Simulation summary

r²SCAN predicts that MgSr2Al7 (space group P-4m2) (on the lattice of MgLa2Al7) has an average nearest-neighbor distance of 2.771 Å and an average distance from the Sr site to its 16 nearest neighbors of 3.471 Å.

HSE gives AlGaBeTe4 (space group I-4, No. 82) (under biaxial strain of +1.6% in the (001) plane, other dimensions fixed) an average nearest-neighbor distance of 2.536 Å, a distance from tellurium to the closest atom in its first coordination shell of 2.490 Å and a distance from Te to its farthest first-shell neighbor of 2.655 Å.

r²SCAN gives Cd2PbSSe2 (space group P-3m1, No. 164) (lattice parameters set to PbSn2SSe2 values) an average nearest-neighbor distance of 2.963 Å and an average distance from the Cd site to its 6 nearest neighbors of 2.928 Å.

r²SCAN gives Zr4C3N (space group Pm-3m, No. 221) (lattice parameters set to Ti4C3N values) an average nearest-neighbor distance of 2.151 Å and an average distance from the Zr site to its 6 nearest neighbors of 2.151 Å.

r²SCAN gives KLaS2 (potassium lanthanum sulfide) (space group R-3m, No. 166) (+3% uniaxial deformation along [1-100], cell otherwise fixed) an average nearest-neighbor distance of 3.015 Å, a distance from sulfur to the closest atom in its first coordination shell of 2.926 Å and a distance from S to its farthest first-shell neighbor of 3.340 Å.

HSE predicts that SrZnO2 (strontium zinc oxide) (space group Cmcm, No. 63) (lattice parameters set to BaZnO2 values) has an average nearest-neighbor distance of 2.195 Å and an average distance from the Sr site to its 6 nearest neighbors of 2.719 Å.

r²SCAN predicts that Ba2SF2 (space group P-3m1, No. 164) (lattice parameters set to Sr2SF2 values) has an average nearest-neighbor distance of 2.623 Å and an average distance from the Ba site to its 4 nearest neighbors of 2.543 Å.

r²SCAN gives ordered RbZnAs0.5Sb0.5 (space group P-6m2, No. 187) (lattice parameters set to K2Zn2AsSb values) an average nearest-neighbor distance of 2.876 Å and an average distance from the Rb site to its 12 nearest neighbors of 3.625 Å.

r²SCAN predicts that Lu4Ba3O9 (space group R32, No. 155) (under biaxial strain of +2% in the (0001) plane, other dimensions fixed) has an average nearest-neighbor distance of 2.295 Å, a distance from barium to the closest atom in its first coordination shell of 2.755 Å and a distance from Ba to its farthest first-shell neighbor of 2.878 Å.

r²SCAN gives Al2La6O (space group Fm-3m, No. 225) (+1.5% uniaxial deformation along [110], cell otherwise fixed) an average nearest-neighbor distance of 2.750 Å, a distance from aluminum to the closest atom in its first coordination shell of 3.577 Å and a distance from Al to its farthest first-shell neighbor of 3.631 Å.

r²SCAN gives MoB3 (molybdenum triboride) (space group R-3m, No. 166) (under biaxial strain of +2.4% in the (0001) plane, other dimensions fixed) an average nearest-neighbor distance of 1.913 Å, a distance from boron to the closest atom in its first coordination shell of 1.766 Å and a distance from B to its farthest first-shell neighbor of 1.782 Å.

r²SCAN gives ScRbCs2F6 (space group Fm-3m, No. 225) (lattice parameters set to Cs2RbAlF6 values) an average nearest-neighbor distance of 2.284 Å and an average distance from the Sc site to its 6 nearest neighbors of 1.985 Å.